Simulation summary

H2O adsorbed on a full inhibitor layer of butyl(dimethylamino)dimethylsilane (bound by SiMe2(nBu)(NMe2) + H* → SiC6H15* + C2H7N; 2.1 per nm²) on OH-terminated amorphous SiO2 (4.1 OH nm⁻²) (supercell area of 1.45 nm²) was studied in r²SCAN+rVV10 (remark: one patch of a glass that a learned potential made; the slab has a lower form), where its shortest distance from the molecule's O to the surface's H equals 1.66 Å, its shortest distance from the molecule's H to the surface's O equals 1.90 Å and its net Bader charge of the adsorbed molecule equals 0.00 e.